Calculated properties

Ga2O3 in the amorphous state, O atom (bonded to 3 Ga; 3.57 Å from the defect) at interstitial H (charge -1; as H on metal; nearest metals Ga at 1.7 Å, Ga at 1.8 Å, Ga at 2.6 Å, Ga at 2.9 Å and Ga at 3.2 Å)
functional: LAK on r2SCAN geometries
remark: such values missed their lab check; a learned potential made the glass; usually not the lowest form at this charge
¹⁷O NMR quadrupolar coupling parameter C_Q: 4.45 MHz

cubic HfC (#225), cleavage along the (100) plane
functional: r2SCAN
remark: this method missed its lab check; leaves out plastic flow and lattice trapping
ideally brittle (Griffith) mode I toughness, minimised over crack front orientation: 1.35 MPa m^0.5
maximum Griffith mode-I fracture toughness over crack-front directions: 1.36 MPa m^0.5

aqueous cleavage of the Si-O bond of Si(OH)2-O in the ring Si(OH)2O(Si(OH)2O) (a cluster model of strained SiO2) by water (helped by H3PO4), 3 additional explicit water molecules, 1 M etchant, associative mechanism
functional: ωB97M-V/C-PCM//B3LYP-D4
remark: this method missed its lab check; the change with temperature is unreliable
log10 of the Eyring rate constant per bond (s⁻¹) at 160 °C and 1 M etchant: 4.9

TiF4* on Si-terminated C54-TiSi2(111) with 8.8 preadsorbed CH3* per nm², 1.36 nm² of surface per periodic cell
functional: rev-vdW-DF2
remark: the surface itself rearranges; may include a further rebuilding of the surface
r_max(Ti–F), adsorbate-internal bonds: 1.78 Å

gas-phase ligand exchange Cu(acac)2 + Al(CH3)3 → Cu(acac)(CH3) + Al(acac)(CH3)2, acac: acetylacetonate
functional: transition-state theory with Eckart tunneling on PBE0-D3(BJ)//ωB97X-D3(BJ)
remark: not checked against measurements; overstated, as the saddle lies below the reactants
log10(k∞/cm³ molecule⁻¹ s⁻¹) at 100 °C: -16.8
log10(k∞/cm³ molecule⁻¹ s⁻¹) at 200 °C: -16.6
log10(k∞/cm³ molecule⁻¹ s⁻¹) at 300 °C: -16.4
log10(k∞/cm³ molecule⁻¹ s⁻¹) at 400 °C: -16.2

clean NiAl(110), ordered monolayer of the carboxylic acid C9H18O2 (R-COOH → RCOO* + ½ H2, R = octyl), surface density 3.46 molecules per nm², 2 in each cell
functional: optB88-vdW on rev-vdW-DF2 geometries
remark: not checked against measurements
monolayer formation energy per molecule from the uncoated substrate and the vapor (negative values favorable): -2.48 eV

F at an interstitial site in amorphous Ga-Zn oxide (Ga:Zn = 1:1 at. ratio), fluorine incorporated as fluoride, binding three zinc atoms at 2.07, 2.11 and 2.27 Å, defect charge -1
functional: r2SCAN
remark: a learned potential made the glass
maximum harmonic wavenumber ν̃_max of the defect atoms, host held fixed: 313 cm^-1
QTAIM charge of that F atom: -0.81 e

[Sr(C6H4O2)(OH)(H2O)6]− in water, distorted capped square antiprismatic, singlet, ligand bound by 2 phenolic O; ligand, in any protonation state: catecholate
functional: B3LYP-D4/C-PCM with no outer waters
internuclear distance between the most positively charged H and the O bonded to it: 0.970 Å
zero-point energy: 628.6 kJ/mol
number of atoms directly bonded to the strontium atom: 9

(0001)-oriented hexagonal La2O3 with a hydroxylated surface carrying 10.0 OH sites per nm², C atom (bonded to 3 H and C; one of 2 alike) of intact adsorbed acetylacetone (enol), adsorbate coverage of 0.83 per nm²
functional: PBEsol ΔSCF on r2SCAN+rVV10 geometries
remark: its lab check passed, but had no case like this; one of several forms of this termination; the surface is metastable, as it has a lower form; at best metastable, as a reacted form is lower; a bond of the surface opens; a little less sure, as it converged slowly
C 1s core-level binding energy (CLBE, from the surface's pre-adsorption vacuum level, aligned to one measured peak): 288.62 eV

amorphous In-Ga mixed oxide with a molar In-to-Ga ratio of 1:1, O atom (neighbours Ga at 1.83 Å (which has 4 O), Ga at 1.88 Å (4 O), In at 2.18 Å (6 O); 2.45 Å from the defect) at interstitial H (charge -1; as H on metal; nearest metals Ga at 1.5 Å, Ga at 2.6 Å, Ga at 2.9 Å, In at 2.9 Å and Ga at 3.0 Å)
functional: r2SCAN
remark: such values missed their lab check; a learned potential made the glass; usually not the lowest form at this charge; includes a lasting rearrangement of the glass
¹⁷O NMR quadrupolar coupling parameter C_Q: 4.43 MHz
EFG asymmetry parameter η: 0.57

SiH3N(CH3)2 adsorbate on Si-terminated NbSi2(10-12) bearing 6.5 Br atoms nm⁻², 1.53 nm² of surface per periodic cell
functional: r2SCAN+rVV10//rev-vdW-DF2
remark: a rough estimate, and no saddle; the path's top lies elsewhere
energy for the molecule to squeeze through the adlayer, with the gas-phase molecule as zero: 0.55 eV

ZnTe, substitutional Ge impurity at the Zn site (Ge_Zn), neutral, defect concentration 1 × 10²⁰ cm⁻³
functional: PBEsol (partly with r2SCAN force constants) + T-matrix and Boltzmann transport
remark: the same calculation in r2SCAN missed its lab check; from a small supercell, whose images affect the defect strongly
phonon thermal conductivity at room temperature with mean free paths limited to 20 nm by boundary scattering: 2.24 W/mK
phonon thermal conductivity at room temperature with mean free paths limited to 100 nm by boundary scattering: 3.84 W/mK
phonon thermal conductivity at room temperature with mean free paths limited to 1000 nm by boundary scattering: 5.61 W/mK

AlN, substitutional Ca impurity at the Al site complexed with a substitutional Mg impurity at the Al site (Ca_Al–Mg_Al), charge +1, spin 3/2, about Cs symmetry, nucleus: Al with 4 N at 1.86 to 1.91 Å, 3.91 Å from the atom with the most spin, mean of 2 alike
functional: HSE06
remark: a state with opposed spins is lower; the ground state is unsure; the isotropic part lacks core polarization
smallest-magnitude principal component of A(²⁷Al): -8.67 MHz
principal ²⁷Al hyperfine coupling of second-largest magnitude: -9.53 MHz
largest-magnitude principal value of the ²⁷Al hyperfine tensor: -9.72 MHz

Rh (Fm-3m), Cd on Rh's site
functional: r2SCAN
remark: not checked against measurements
E_sol(Cd) vs. bulk Cd: 0.36 eV

amorphous Al2O3 bearing 7.2 OH groups per square nanometer, C atom (bonded to 3 H and C) of intact adsorbed BuPO3H2, adsorbate coverage of 0.45 per nm²
functional: HSE06 ΔSCF on r2SCAN+rVV10 geometries
remark: its lab check passed, but had no case like this; one small patch, and a learned potential made the glass; the surface is metastable, as it has a lower form
C 1s core-level binding energy (CLBE, from the surface's pre-adsorption vacuum level, aligned to one measured peak): 289.88 eV

TiSi(210) slab with one H atom substituted at the Ti site 5.1 Å below its Si/Ti-terminated surface, axes b < c < a, H sits at the side of the vacancy, whose formation is included
functional: BEEF-vdW on rescaled rev-vdW-DF2 geometries
remark: the same calculation in rev-vdW-DF2 missed its lab check on pure metals
E_sub(H_Ti), references ½ H2 gas and solid Ti: 3.44 eV

o-Hf0.5Zr0.5O2(100) on a-SiO2, added F atom (bonded to 1 Zr at 2.15 Å and 1 Hf at 2.16 Å with an angle of 108°; 0.8 Å into the orthorhombic Hf0.5Zr0.5O2 from the interface) at an O vacancy with added 2 F (charge 0; 0.7 Å into the orthorhombic Hf0.5Zr0.5O2 from the interface) in a stack
functional: HSE06
remark: one small model of the interface; the alloy is an ordered stand-in
IAO partial charge on F in the ground state: -0.50 e

thermal ALD W on W(110), pulse sequence W(CH3)6 → 1,3-cyclohexadiene, doses: 10 Pa for 2 s then 100 Pa for 10 s, with 5 s purges, chd: 1,3-cyclohexadiene
functional: a mean-field microkinetic model on optB88-vdW//rev-vdW-DF2 (worse than guessing on published processes)
remark: this model missed its lab check; the model has no sink for the precursor's carbon, so any that stays limits growth; saturation is unsure, as dense layers rebuild the surface; no growth of W, with solid C favoured; that may be false, as this functional puts deposition too far uphill
net W GPC at 100 °C: 0.00 atoms/nm²
net W GPC at 200 °C: 0.00 atoms/nm²
net W GPC at 300 °C: 0.00 atoms/nm²
net W GPC at 400 °C: 0.00 atoms/nm²

the gas-phase ligand exchange HfI4 + Ga(CH3)3 → Hf(CH3)I3 + Ga(CH3)2I
functional: ωB97X-D3(BJ)
r(Hf–I) of the reacting bond in the first reactant: 2.64 Å
Mayer bond order in reactant 1 of the Hf–I bond involved in the reaction: 1.26
q(Hf) (Hirshfeld, reactant 1): 0.39 e
length of the gallium–carbon bond that reacts in the second reactant: 1.97 Å
Ga–C Mayer bond order in the second reactant (reacting bond): 1.03
q_Hirshfeld(Ga) in reactant 2: 0.52 e

GaN, substitutional Mn impurity at the Ga site complexed with a substitutional P impurity at the N site (Mn_Ga–P_N), charge +2, spin 1, about C3v symmetry, nucleus: Ga with 3 N at 1.92 Å and 1 P at 2.27 Å, 3.7 Å from the atom with the most spin, mean of 3 alike
functional: HSE06
remark: the isotropic part lacks core polarization
gallium-69 hyperfine parameter along the principal axis of weakest coupling: 10.5 MHz
middle principal value of A(⁶⁹Ga) by magnitude: 10.5 MHz
principal value of A(⁶⁹Ga) with the greatest magnitude: 15.1 MHz

slab of Ge(110) whose top-layer atoms are each capped with one H, etch step (*Ge)(*GeH)GeF2 → the surface without it + GeF2(g) (GeF2 leaving; once the site has reacted with 1 HF), computational cell spanning 1.36 nm² in the surface plane
functional: HSE06-D3(BJ)//r2SCAN+rVV10
remark: not checked against measurements
E(adsorbed products) − E(reactants), before desorption: 0.85 eV

amorphous In-Zn mixed oxide with a molar In-to-Zn ratio of 1:5, O atom (of a hydroxyl; neighbours Zn at 1.97 Å (which has 4 O), Zn at 2.01 Å (4 O), Zn at 2.06 Å (4 O); H at 1.006 Å; 1.01 Å from the defect) at interstitial H (charge +1; as a hydroxyl; nearest metals Zn at 2.2 Å, Zn at 2.3 Å, Zn at 2.4 Å, Zn at 2.5 Å and Zn at 2.6 Å)
functional: HSE06 on r2SCAN geometries
remark: such values missed their lab check; a learned potential made the glass
¹⁷O NMR quadrupolar coupling parameter C_Q: -3.17 MHz
EFG asymmetry parameter η: 0.56

cubic Y2O3, substitutional Sn impurity at the Y site (Sn_Y), Y site in a shell of 6 O, mean radius 2.28 Å, charge states +1 and 0 with net moments of 0 μB and 1 μB respectively
functional: DD-r2SCAN
remark: one charge is never the lowest (negative U); from an extrapolated curve; such barriers missed their lab check, and real ones can be far lower
height of the crossing point above the initial-state minimum in the configuration coordinate diagram, electron capture at q = +1: 0.03 eV
Eb (Marcus), electron capture, q = +1: 0.00 eV

SiO2 in a low-density amorphous state, reaction Si-O + HCl → Si-Cl + H-O of one molecule with one Si-O bond, a single typical 1.62 Å bond between the attacked Si (bound to 4 O) and the leaving O (bound to 2 Si, bond angle 129°)
functional: rev-vdW-DF2 on r2SCAN+rVV10 geometries
remark: the same calculation in r2SCAN+rVV10 missed its lab check on reaction energies; the glass is a bond-switching model
net reaction energy E_rxn (reference: molecule in vacuum and empty glass matrix, negative values favorable): 0.95 eV

cubic ZrN (#225), P interstitial (P_i), P kicks out one N and occupies its site, PH3 and H2 partial pressures of 1 bar each, neglecting compound formation
functional: RPBE on rescaled r2SCAN geometries
remark: not checked against measurements
log10 of the phosphorus solubility (atoms per host atom) at 100 °C: -74.8
log10 of the phosphorus solubility (atoms per host atom) at 400 °C: -41.1
log10 of the phosphorus solubility (atoms per host atom) at 800 °C: -25.3

non-crystalline In–Ga–Zn oxide with [In]:[Ga]:[Zn] = 3:1:1, In atom (bonded to 5 O; 3.85 Å from the defect) at an O vacancy holding one H (charge -1; as H on metal; the missing O was bonded to 2 In, 1 Ga and 1 Zn; nearest metals Zn at 2.0 Å, Ga at 2.1 Å, In at 2.3 Å, In at 2.5 Å and In at 3.2 Å)
functional: r2SCAN
remark: such values missed their lab check, which had only other elements; a learned potential made the glass; it may ionize in a larger cell; metals trap two of the electrons, and in HSE06 such forms are almost never as stable as charge +1
¹¹⁵In NQCC (C_Q): -311 MHz
EFG asymmetry parameter η: 0.28

OH(ads) on Mo(110) with an initial EtCp coverage of 2.3 per nm², 1.75 nm² of surface per periodic cell
functional: rev-vdW-DF2
Bader charge on the adsorbate (net): -0.65 e
ΔWF on adsorption: -0.08 eV
highest harmonic vibrational frequency of the adsorbate: 3468 cm^-1

reaction Cu(P(CH3)3)Cp(g) + 1/2 O2(g) + NH3(g) → Cu(s) + CpH(g) + P(CH3)3(g) + 1/2 N2(g) + H2O(g)
functional: ωB97M-V with measured sublimation enthalpies
remark: this method missed its lab check
enthalpy of reaction at 298 K: -2.14 eV

cubic ordered Ga0.25Al0.75P (#215), Ag interstitial (Ag_i), ordered alloy, elemental reference states for all atomic chemical potentials
functional: r2SCAN with HSE06 band edges
remark: a lower state may be missing; not checked against measurements
ΔHf (EF = E_VBM + Eg/2): 2.15 eV
preferred defect charge q with the electron chemical potential at mid-gap: 1 e

isolated Ni adatom on Ir(111) under 3% biaxial tensile strain
functional: transition-state theory on RPBE with r2SCAN+rVV10's prefactor
remark: not checked against measurements
Γ_hop per path in the easiest direction at 25 °C: 1.4e+07 s⁻¹
Γ_hop per path in the easiest direction at 100 °C: 1.7e+08 s⁻¹
Γ_hop per path in the easiest direction at 250 °C: 3.1e+09 s⁻¹
Γ_hop per path in the easiest direction at 400 °C: 1.5e+10 s⁻¹

Al(CH3)2Cl adsorbed on Al-terminated RuAl(100) precovered with 2.5 ethylcyclopentadienyl (EtCp) per nm², 1.61 nm² of surface per periodic cell
functional: rev-vdW-DF2
remark: this method missed its lab check on clean surfaces; the search may have missed a lower arrangement of the layer
E_ads (negative if bound): -0.83 eV

Si, substitutional Te impurity complexed with a substitutional Zn impurity (Te_Si–Zn_Si), ground-state configuration in each charge state
functional: HSE06
formation enthalpy change ΔHf of the defect (q = +1, EF = E_VBM) at -1.5% hydrostatic volumetric strain: 141 meV
formation enthalpy change ΔHf of the defect (q = +1, EF = E_VBM) at +1.5% hydrostatic volumetric strain: -140 meV
strain-induced shift in formation energy for the lowest-energy defect orientation, uniaxial stress along [110], +1% strain, q = +1, EF = E_VBM: -50 meV